Relaxed structures from a DFT study of Sb on Al's site at the Al core of the 30° Shockley partial in AlSb (F-43m)

They can include metastable forms and reference structures, such as a clean host or a free molecule. Learned potentials proposed many of the starting structures, and made any amorphous part.

The defect in the perfect supercell (Al287Sb289, charge -2), relaxed in r2SCAN:
576
Lattice="22.7057 -21.4071 0 22.7057 21.4071 0 0 0 17.4789" pbc="T T T"
Sb 22.705 -18.73 0
Al 25.228 -17.84 0
Sb 17.659 -15.158 0
Sb 25.225 -15.164 0.001
Al 20.182 -14.27 0
Al 27.746 -14.274 0.002
Sb 12.614 -11.592 -0.001
Sb 20.181 -11.594 0
Sb 27.746 -11.598 0.003
Al 15.137 -10.702 -0.001
Al 22.704 -10.704 0
Al 30.267 -10.706 0.003
Sb 15.136 -8.026 -0.001
Sb 22.7 -8.028 0
Sb 30.23 -8.029 0.024
Al 10.093 -7.134 -0.001
Al 17.658 -7.136 0
Al 25.221 -7.136 0.001
Al 32.738 -7.131 0.037
Sb 10.092 -4.458 -0.001
Sb 17.66 -4.46 0
Sb 25.227 -4.46 0.001
Sb 32.793 -4.456 0.001
Sb 40.367 -4.458 -0.001
Al 5.047 -3.567 -0.001
Al 12.615 -3.568 -0.001
Al 20.183 -3.571 0
Al 27.749 -3.567 0.002
Al 35.297 -3.514 0.032
Sb 5.046 -0.892 -0.001
Sb 12.615 -0.892 0
Sb 20.185 -0.895 0
Sb 27.752 -0.891 0.001
Sb 42.891 -0.889 -0.001
Sb 35.306 -0.849 0.022
Al 0.002 0 0
Al 7.569 -0.001 0
Al 15.138 -0.001 0
Al 22.706 -0.001 0
Al 30.274 0.003 0.001
Al 37.843 0.008 0.001
Sb 7.568 2.674 0
Sb 15.139 2.674 0.001
Sb 22.708 2.675 0.001
Sb 30.274 2.678 0
Sb 37.842 2.684 0.001
Al 10.091 3.564 0.001
Al 17.663 3.561 0
Al 25.23 3.568 0
Al 32.795 3.577 0
Al 40.366 3.574 0
Sb 10.089 6.238 0.001
Sb 17.665 6.234 0.002
Sb 25.23 6.244 0
Sb 32.795 6.251 -0.001
Al 12.613 7.129 0.002
Al 20.185 7.132 0.001
Al 27.752 7.137 0
Al 35.319 7.139 -0.001
Sb 12.612 9.806 0.003
Sb 20.188 9.808 0.002
Sb 27.753 9.813 -0.001
Al 15.154 10.637 0.026
Al 22.709 10.703 0.001
Al 30.275 10.707 -0.001
Sb 22.715 13.379 0.001
Sb 30.277 13.382 -0.001
Al 17.723 14.275 0.026
Al 25.235 14.272 -0.001
Sb 25.23 16.948 -0.001
Al 20.186 17.841 0
Sb 15.278 13.274 0.219
Al 21.441 -17.839 2.184
Sb 21.44 -15.163 2.185
Sb 29.012 -15.163 2.185
Al 16.396 -14.267 2.185
Al 23.962 -14.272 2.185
Sb 16.397 -11.592 2.185
Sb 23.962 -11.597 2.186
Sb 31.535 -11.596 2.186
Al 11.352 -10.701 2.183
Al 18.919 -10.702 2.185
Al 26.484 -10.705 2.187
Sb 11.354 -8.025 2.183
Sb 18.918 -8.027 2.185
Sb 26.464 -8.029 2.195
Sb 34.056 -8.03 2.186
Al 13.875 -7.134 2.183
Al 21.441 -7.137 2.185
Al 28.98 -7.136 2.203
Al 36.577 -7.134 2.231
Sb 6.308 -4.457 2.184
Sb 13.876 -4.459 2.184
Sb 21.444 -4.462 2.184
Sb 29.008 -4.459 2.189
Sb 36.581 -4.458 2.183
Al 8.83 -3.567 2.184
Al 16.398 -3.568 2.184
Al 23.967 -3.569 2.186
Al 31.532 -3.565 2.187
Al 39.105 -3.567 2.186
Sb 1.264 -0.89 2.185
Sb 8.83 -0.891 2.185
Sb 16.399 -0.893 2.185
Sb 23.968 -0.893 2.185
Sb 31.533 -0.887 2.188
Sb 39.103 -0.891 2.184
Al 3.785 0.002 2.185
Al 11.353 -0.001 2.185
Al 18.924 -0.005 2.185
Al 26.491 0 2.185
Al 34.047 0.032 2.202
Al 41.626 0 2.184
Sb 3.785 2.678 2.185
Sb 11.353 2.673 2.186
Sb 18.925 2.67 2.185
Sb 26.491 2.676 2.185
Sb 34.051 2.702 2.193
Sb 41.625 2.677 2.184
Al 6.307 3.569 2.185
Al 13.877 3.563 2.186
Al 21.447 3.565 2.186
Al 29.013 3.569 2.185
Al 36.58 3.575 2.186
Sb 13.878 6.237 2.187
Sb 21.448 6.241 2.186
Sb 29.014 6.245 2.184
Sb 36.58 6.25 2.185
Al 8.83 7.135 2.185
Al 16.412 7.101 2.202
Al 23.97 7.134 2.185
Al 31.534 7.141 2.184
Sb 16.417 9.769 2.208
Sb 23.971 9.81 2.185
Sb 31.536 9.816 2.184
Al 11.353 10.7 2.188
Al 18.929 10.697 2.189
Al 26.492 10.704 2.184
Sb 18.966 13.376 2.207
Sb 26.496 13.38 2.184
Al 21.479 14.271 2.2
Al 29.015 14.274 2.183
Sb 21.45 16.948 2.185
Al 23.97 17.841 2.184
Sb 22.705 -18.731 4.369
Al 25.228 -17.839 4.369
Sb 17.657 -15.163 4.369
Sb 25.227 -15.163 4.37
Al 20.18 -14.272 4.37
Al 27.75 -14.271 4.37
Sb 12.613 -11.592 4.369
Sb 20.179 -11.596 4.37
Sb 27.749 -11.595 4.371
Al 15.136 -10.702 4.369
Al 22.701 -10.705 4.371
Al 30.272 -10.703 4.371
Sb 15.134 -8.026 4.369
Sb 22.693 -8.03 4.374
Sb 30.268 -8.027 4.372
Al 10.095 -7.134 4.368
Al 17.656 -7.136 4.368
Al 25.212 -7.136 4.378
Al 32.792 -7.136 4.372
Sb 10.092 -4.458 4.369
Sb 17.659 -4.461 4.369
Sb 25.226 -4.46 4.372
Sb 32.796 -4.459 4.369
Sb 40.367 -4.46 4.369
Al 5.049 -3.566 4.369
Al 12.615 -3.568 4.369
Al 20.182 -3.572 4.369
Al 27.748 -3.565 4.372
Al 35.319 -3.564 4.369
Sb 5.048 -0.89 4.369
Sb 12.616 -0.893 4.37
Sb 20.185 -0.898 4.368
Sb 27.748 -0.89 4.372
Sb 35.317 -0.887 4.37
Sb 42.888 -0.892 4.369
Al 0 0 4.369
Al 7.57 0.001 4.37
Al 15.138 -0.003 4.37
Al 22.706 -0.002 4.369
Al 30.27 0.003 4.372
Al 37.841 0.001 4.369
Sb 7.57 2.677 4.37
Sb 15.139 2.672 4.371
Sb 22.708 2.674 4.37
Sb 30.272 2.679 4.371
Sb 37.84 2.678 4.369
Al 10.092 3.568 4.37
Al 17.666 3.55 4.376
Al 25.229 3.568 4.369
Al 32.791 3.584 4.377
Al 40.364 3.568 4.369
Sb 10.093 6.244 4.37
Sb 17.672 6.221 4.383
Sb 25.231 6.243 4.369
Sb 32.793 6.257 4.373
Al 12.616 7.133 4.371
Al 20.189 7.131 4.373
Al 27.753 7.137 4.369
Al 35.318 7.14 4.37
Sb 12.617 9.81 4.372
Sb 20.19 9.807 4.373
Sb 27.754 9.813 4.368
Al 15.141 10.698 4.371
Al 22.713 10.701 4.372
Al 30.275 10.709 4.367
Sb 15.143 13.376 4.391
Sb 22.73 13.377 4.381
Sb 30.279 13.384 4.366
Al 17.667 14.271 4.371
Al 25.247 14.273 4.375
Sb 25.233 16.949 4.369
Al 20.185 17.839 4.369
Al 21.442 -17.839 6.553
Sb 21.442 -15.163 6.554
Sb 29.013 -15.162 6.555
Al 16.395 -14.27 6.553
Al 23.965 -14.271 6.554
Sb 16.395 -11.595 6.554
Sb 23.965 -11.595 6.554
Sb 31.536 -11.594 6.555
Al 11.352 -10.699 6.554
Al 18.916 -10.704 6.554
Al 26.487 -10.703 6.555
Sb 11.353 -8.024 6.554
Sb 18.911 -8.028 6.554
Sb 26.485 -8.027 6.555
Sb 34.057 -8.027 6.556
Al 13.874 -7.134 6.554
Al 21.431 -7.136 6.555
Al 29.01 -7.136 6.556
Al 36.583 -7.136 6.556
Sb 6.311 -4.457 6.554
Sb 13.876 -4.459 6.554
Sb 21.442 -4.461 6.555
Sb 29.012 -4.459 6.555
Sb 36.58 -4.458 6.554
Al 8.832 -3.565 6.554
Al 16.398 -3.569 6.555
Al 23.964 -3.567 6.555
Al 31.536 -3.568 6.555
Al 39.104 -3.569 6.554
Sb 1.262 -0.891 6.554
Sb 8.832 -0.889 6.554
Sb 16.4 -0.895 6.555
Sb 23.965 -0.892 6.555
Sb 31.534 -0.891 6.555
Sb 39.103 -0.892 6.554
Al 3.784 0.002 6.554
Al 11.354 0.001 6.554
Al 18.927 -0.013 6.555
Al 26.487 0.002 6.556
Al 34.056 0.003 6.554
Al 41.625 0 6.554
Sb 3.784 2.678 6.554
Sb 11.355 2.677 6.555
Sb 18.931 2.658 6.556
Sb 26.489 2.678 6.555
Sb 34.055 2.681 6.554
Sb 41.625 2.676 6.554
Al 6.307 3.57 6.555
Al 13.879 3.566 6.556
Al 21.449 3.562 6.556
Al 29.011 3.571 6.554
Al 36.578 3.57 6.553
Sb 13.879 6.242 6.555
Sb 21.452 6.238 6.556
Sb 29.012 6.247 6.554
Sb 36.578 6.246 6.554
Al 8.831 7.137 6.555
Al 16.405 7.128 6.556
Al 23.974 7.132 6.555
Al 31.53 7.149 6.554
Sb 16.404 9.805 6.556
Sb 23.976 9.807 6.555
Sb 31.534 9.822 6.554
Al 11.354 10.704 6.556
Al 18.926 10.701 6.556
Al 26.496 10.703 6.554
Sb 18.929 13.378 6.555
Sb 26.51 13.379 6.554
Al 21.453 14.27 6.554
Al 29.025 14.275 6.554
Sb 21.448 16.947 6.554
Al 23.969 17.84 6.553
Sb 22.705 -18.731 8.738
Al 25.228 -17.839 8.739
Sb 17.657 -15.163 8.738
Sb 25.227 -15.163 8.739
Al 20.18 -14.272 8.738
Al 27.75 -14.271 8.739
Sb 12.613 -11.591 8.738
Sb 20.179 -11.596 8.738
Sb 27.75 -11.595 8.74
Al 15.136 -10.702 8.739
Al 22.701 -10.705 8.738
Al 30.272 -10.703 8.74
Sb 15.134 -8.026 8.739
Sb 22.694 -8.029 8.736
Sb 30.269 -8.027 8.74
Al 10.095 -7.134 8.74
Al 17.656 -7.136 8.74
Al 25.212 -7.136 8.733
Al 32.793 -7.136 8.74
Sb 10.093 -4.458 8.739
Sb 17.659 -4.46 8.74
Sb 25.225 -4.46 8.739
Sb 32.796 -4.459 8.741
Sb 40.368 -4.46 8.738
Al 5.049 -3.565 8.738
Al 12.615 -3.568 8.739
Al 20.182 -3.572 8.741
Al 27.747 -3.565 8.738
Al 35.319 -3.563 8.738
Sb 5.048 -0.89 8.738
Sb 12.616 -0.892 8.739
Sb 20.185 -0.898 8.743
Sb 27.748 -0.89 8.739
Sb 35.316 -0.886 8.738
Sb 42.889 -0.892 8.738
Al 0 0 8.738
Al 7.57 0.002 8.739
Al 15.138 -0.003 8.74
Al 22.706 -0.002 8.742
Al 30.27 0.003 8.738
Al 37.84 0.002 8.738
Sb 7.57 2.678 8.739
Sb 15.14 2.672 8.74
Sb 22.708 2.674 8.742
Sb 30.272 2.679 8.738
Sb 37.84 2.678 8.738
Al 10.092 3.568 8.739
Al 17.666 3.551 8.735
Al 25.229 3.568 8.742
Al 32.79 3.585 8.731
Al 40.364 3.568 8.738
Sb 10.093 6.244 8.74
Sb 17.673 6.222 8.729
Sb 25.232 6.243 8.742
Sb 32.793 6.258 8.735
Al 12.616 7.134 8.74
Al 20.189 7.131 8.738
Al 27.753 7.138 8.74
Al 35.318 7.14 8.738
Sb 12.616 9.81 8.741
Sb 20.19 9.808 8.738
Sb 27.755 9.813 8.74
Al 15.14 10.698 8.74
Al 22.713 10.701 8.737
Al 30.276 10.709 8.741
Sb 15.143 13.376 8.722
Sb 22.731 13.377 8.727
Sb 30.279 13.384 8.741
Al 17.667 14.271 8.74
Al 25.247 14.273 8.733
Sb 25.233 16.949 8.737
Al 20.186 17.839 8.739
Al 21.442 -17.839 10.923
Sb 21.441 -15.163 10.923
Sb 29.013 -15.162 10.924
Al 16.396 -14.267 10.922
Al 23.963 -14.272 10.923
Sb 16.397 -11.592 10.923
Sb 23.962 -11.597 10.923
Sb 31.535 -11.595 10.925
Al 11.352 -10.701 10.924
Al 18.919 -10.702 10.923
Al 26.484 -10.705 10.923
Sb 11.354 -8.025 10.925
Sb 18.918 -8.027 10.924
Sb 26.464 -8.029 10.916
Sb 34.056 -8.028 10.927
Al 13.875 -7.134 10.925
Al 21.441 -7.137 10.924
Al 28.98 -7.136 10.909
Al 36.577 -7.132 10.882
Sb 6.308 -4.457 10.924
Sb 13.876 -4.459 10.924
Sb 21.444 -4.462 10.925
Sb 29.008 -4.458 10.922
Sb 36.582 -4.456 10.924
Al 8.83 -3.567 10.924
Al 16.398 -3.568 10.925
Al 23.967 -3.569 10.925
Al 31.532 -3.565 10.923
Al 39.106 -3.566 10.922
Sb 1.265 -0.889 10.922
Sb 8.83 -0.891 10.924
Sb 16.399 -0.893 10.925
Sb 23.968 -0.893 10.926
Sb 31.533 -0.887 10.921
Sb 39.103 -0.89 10.923
Al 3.786 0.002 10.923
Al 11.353 -0.001 10.924
Al 18.924 -0.005 10.926
Al 26.491 0 10.926
Al 34.047 0.034 10.907
Al 41.626 0.001 10.923
Sb 3.785 2.678 10.923
Sb 11.353 2.673 10.923
Sb 18.925 2.67 10.925
Sb 26.491 2.676 10.926
Sb 34.051 2.703 10.914
Sb 41.625 2.677 10.923
Al 6.307 3.569 10.924
Al 13.877 3.564 10.925
Al 21.447 3.565 10.926
Al 29.014 3.569 10.924
Al 36.58 3.575 10.921
Sb 13.878 6.238 10.924
Sb 21.448 6.241 10.925
Sb 29.014 6.245 10.925
Sb 36.58 6.25 10.922
Al 8.831 7.135 10.925
Al 16.412 7.103 10.91
Al 23.97 7.135 10.925
Al 31.535 7.141 10.924
Sb 16.417 9.771 10.904
Sb 23.971 9.811 10.924
Sb 31.536 9.816 10.924
Al 11.354 10.702 10.924
Al 18.93 10.698 10.922
Al 26.492 10.704 10.924
Sb 18.967 13.377 10.904
Sb 26.496 13.38 10.924
Al 21.48 14.271 10.909
Al 29.016 14.274 10.924
Sb 21.451 16.948 10.922
Al 23.971 17.842 10.922
Sb 15.28 13.281 12.896
Sb 22.706 -18.73 13.107
Al 25.228 -17.84 13.107
Sb 17.659 -15.158 13.107
Sb 25.225 -15.164 13.107
Al 20.182 -14.269 13.108
Al 27.747 -14.274 13.108
Sb 12.614 -11.593 13.108
Sb 20.181 -11.594 13.108
Sb 27.746 -11.598 13.108
Al 15.137 -10.702 13.108
Al 22.704 -10.704 13.109
Al 30.268 -10.706 13.108
Sb 15.136 -8.026 13.109
Sb 22.701 -8.028 13.11
Sb 30.23 -8.029 13.089
Al 10.093 -7.134 13.109
Al 17.658 -7.136 13.109
Al 25.221 -7.136 13.11
Al 32.739 -7.13 13.077
Sb 10.092 -4.458 13.108
Sb 17.66 -4.46 13.109
Sb 25.227 -4.46 13.11
Sb 32.792 -4.455 13.109
Sb 40.369 -4.456 13.107
Al 5.047 -3.567 13.108
Al 12.615 -3.568 13.109
Al 20.183 -3.571 13.11
Al 27.749 -3.567 13.109
Al 35.295 -3.511 13.073
Sb 5.046 -0.892 13.108
Sb 12.615 -0.892 13.109
Sb 20.185 -0.895 13.11
Sb 27.752 -0.891 13.11
Sb 42.892 -0.888 13.107
Sb 35.305 -0.847 13.086
Al 0.003 0.001 13.107
Al 7.569 -0.001 13.108
Al 15.138 -0.001 13.11
Al 22.706 -0.001 13.11
Al 30.274 0.003 13.108
Al 37.843 0.008 13.107
Sb 7.568 2.674 13.109
Sb 15.139 2.674 13.11
Sb 22.708 2.674 13.11
Sb 30.274 2.679 13.109
Sb 37.842 2.684 13.106
Al 10.091 3.565 13.108
Al 17.663 3.561 13.111
Al 25.23 3.568 13.11
Al 32.795 3.577 13.109
Al 40.366 3.574 13.107
Sb 10.09 6.239 13.11
Sb 17.665 6.234 13.109
Sb 25.23 6.244 13.11
Sb 32.795 6.251 13.109
Al 12.613 7.131 13.109
Al 20.185 7.133 13.11
Al 27.752 7.137 13.109
Al 35.319 7.139 13.108
Sb 12.614 9.808 13.11
Sb 20.188 9.809 13.109
Sb 27.753 9.813 13.109
Al 15.155 10.641 13.086
Al 22.71 10.704 13.109
Al 30.275 10.707 13.109
Sb 22.716 13.379 13.108
Sb 30.277 13.382 13.108
Al 17.726 14.277 13.085
Al 25.236 14.272 13.109
Sb 25.23 16.948 13.108
Al 20.187 17.842 13.107
Al 21.452 -17.826 15.293
Sb 21.447 -15.153 15.293
Sb 28.994 -15.181 15.294
Al 16.397 -14.269 15.293
Al 23.969 -14.266 15.293
Sb 16.397 -11.593 15.293
Sb 23.967 -11.592 15.294
Sb 31.505 -11.633 15.295
Al 11.352 -10.701 15.293
Al 18.919 -10.703 15.293
Al 26.49 -10.701 15.295
Sb 33.79 -8.12 15.297
Sb 11.354 -8.025 15.293
Sb 18.918 -8.027 15.294
Sb 26.483 -8.026 15.295
Al 13.875 -7.134 15.293
Al 21.44 -7.137 15.294
Al 29.007 -7.135 15.296
Sb 36.592 -7.146 15.297
Sb 6.308 -4.458 15.293
Sb 13.876 -4.459 15.294
Sb 21.444 -4.461 15.294
Sb 29.011 -4.459 15.295
Sb 36.578 -4.177 15.29
Al 8.83 -3.566 15.293
Al 16.399 -3.568 15.294
Al 23.967 -3.569 15.295
Al 31.533 -3.565 15.295
Al 39.143 -3.516 15.293
Sb 1.259 -0.894 15.293
Sb 8.83 -0.891 15.294
Sb 16.399 -0.893 15.294
Sb 23.968 -0.893 15.295
Sb 31.535 -0.889 15.294
Sb 39.129 -0.85 15.293
Al 3.78 -0.005 15.293
Al 11.353 0 15.294
Al 18.924 -0.005 15.295
Al 26.492 -0.001 15.295
Al 34.056 0.008 15.294
Al 41.647 0.03 15.293
Sb 3.777 2.669 15.293
Sb 11.353 2.675 15.294
Sb 18.925 2.67 15.295
Sb 26.491 2.676 15.294
Sb 34.056 2.684 15.294
Sb 41.637 2.7 15.293
Al 6.298 3.555 15.294
Al 13.877 3.567 15.295
Al 21.447 3.565 15.295
Al 29.014 3.569 15.294
Al 36.58 3.571 15.293
Sb 13.877 6.242 15.295
Sb 21.447 6.241 15.295
Sb 29.013 6.245 15.294
Sb 36.58 6.247 15.293
Al 8.809 7.107 15.294
Al 16.405 7.124 15.295
Al 23.97 7.135 15.294
Al 31.534 7.141 15.293
Sb 16.407 9.8 15.295
Sb 23.97 9.811 15.294
Sb 31.536 9.816 15.293
Al 11.318 10.648 15.296
Al 18.93 10.697 15.295
Al 26.492 10.704 15.294
Sb 18.933 13.375 15.295
Sb 26.496 13.38 15.294
Al 21.455 14.268 15.294
Al 29.016 14.274 15.293
Sb 21.444 16.945 15.293
Al 23.966 17.837 15.293
